{"formula": "Br2Sn", "sg": "P-3m1", "xc": "rev-vdW-DF2", "elastic constant C33 [GPa]": 18.92, "elastic constant C44 [GPa]": 7.37, "Poisson's ratio (Hill average)": 0.297}